First-principles data

When Y2SeS2 (C2/m) is calculated with HSE06 (remark: doubtful: it includes the strain energy of another functional's geometry), the energy of mixing from Y2Se3 and Y2S3 in the C2/m structure is -2.745 meV/atom.

When ordered Y2Se0.5S2.5 (Cm) is calculated with WC (remark: doubtful: it includes the strain energy of another functional's geometry), the energy of mixing from Y2Se3 and Y2S3 in the C2/m structure is -1.893 meV/atom.

We ran HSE06 on Y2Se2S (P-1) (remark: doubtful: it includes the strain energy of another functional's geometry) and found that its energy of mixing from Y2Se3 and Y2S3 in the C2/m structure is -1.538 meV/atom.